Y4Ni3Ga (space group Pmm2) by PET-OMat-S (machine-learned potential) -> isotropic shear modulus μ (Hill approximation) 18.02 GPa, Hill-averaged Young's modulus 49.86 GPa, max. Γ phonon freq. (computed cell) 201.0 cm⁻¹, polycrystalline Poisson's ratio ν (Hill average) 0.383, longitudinal wave speed c_L in a polycrystal 4.008 km/s, v_t (polycrystal) 1.743 km/s
MnY2S4 (space group Fd-3m) by GGA-PBEsol -> volume 23.3 Å³ per atom
Y6P3TeSe2 (space group P-1), substitutional S impurity at the Se site, on 1 of 6 sublattice sites by GGA-PBEsol -> electronic density of states near the Fermi level (within about 0.4 eV) 0.317 states/eV per atom
ZrTaAlC (space group P63mc), (10-10) surface, 13.7 Å film by GGA-PBEsol -> surface energy γ 2.86 J m⁻²
Ni2ZrSi2 (space group I4/mmm), substitutional Li impurity at the Ni site, on 1 of 10 sublattice sites by r²SCAN -> substitution energy 0.90 eV
NiIrTiSc (space group F-43m), substitutional Pt impurity at the Ni site, on 1 of 8 sublattice sites by HSE -> electronic density of states near the Fermi level (within about 0.4 eV) 0.572 states/eV per atom
PdMgSr (space group Pnma) by r²SCAN -> enthalpy of formation -0.54 eV atom⁻¹
Co2IrTi3 (space group P-3m1), substitutional Rh impurity at the Co site (site 2 of 3), on 1 of 12 sublattice sites by GGA-PBEsol -> unit-cell parameter a 4.252 Å, c-axis length 10.40 Å, mean distance between the dopant and its 14 nearest neighbours 2.816 Å, relative change in mean atomic volume 0.656 %
K2UO4 (potassium monouranate) (space group I4/mmm), (001) surface plane, thickness t = 6.6 Å by r²SCAN+SOC -> computed lowest direct bandgap 1.952 eV
AuTi2 (space group I4/mmm) by vdW-DF-cx -> enthalpy of formation -0.37 eV atom⁻¹
AgAt (space group F-43m) by HISS -> computed band-gap energy 1.84 eV
Ga2Co2Ge (space group P-3m1) by HISS+SOC -> computed band-gap energy 0.00 eV
imiterite HgAg2S2 by PET-MAD-S 1.6+D3(BJ) (machine-learned potential) -> enthalpy of formation -0.20 eV atom⁻¹
(100)-oriented Ag2NaCl3 surface (space group I4/mmm), thickness t = 5.8 Å by r²SCAN -> surface energy γ 0.41 J m⁻²
CoYBN (space group P4/nmm), neutral Y self-interstitial, 32 atoms per supercell by AM05 -> electronic density of states near the Fermi level (within about 0.4 eV) 0.355 states/eV per atom
La3CSb (space group Pm-3m), substitutional Sr impurity at the La site, on 1 of 24 sublattice sites by HSE -> substitution energy 0.53 eV
Sn2Au2CuAg (space group C2/m), substitutional In impurity at the Ag site, on 1 of 6 sublattice sites by rev-vdW-DF2 (remark: doubtful: it includes the strain energy of another functional's geometry) -> substitution energy 0.09 eV
BiY4Te3 (space group Cmmm), neutral antisite Te on the Bi sublattice, 32 atoms per supercell by rMS-RPBEl -> electronic density of states near the Fermi level (within about 0.4 eV) 0.537 states/eV per atom
Sn2SiGe2 (space group C2/m) by PET-OMAD-S (machine-learned potential) (remark: without LO-TO splitting) -> highest Γ-point phonon frequency 223 cm⁻¹
SnGe4C (space group Cm) by r²SCAN -> volume 20.3 Å³ per atom
(110)-oriented VKCl6 surface (space group F-43m), thickness t = 10.2 Å by HISS -> EA 6.19 eV
c-trizirconium tetranitride (space group I-43d), substitutional In impurity at the Zr site, on 1 of 12 sublattice sites by HSE -> computed width of the largest electronic gap close to E_F 1.866 eV, computed ε(lowest unoccupied) − ε(highest occupied) 0.000 eV; vs observed: undoped Zr3N4 (cubic (c-Zr3N4), I-43d): band gap = 1.6 eV
(010)-oriented PbCs2SbH surface (space group P21/m), thickness t = 7.0 Å by HISS -> computed band-gap energy 1.44 eV
(110)-oriented Al2ZnNi3 surface (space group P4/mmm), thickness t = 4.1 Å by r²SCAN -> electronic density of states near the Fermi level (within about 0.2 eV) 0.620 states/eV per atom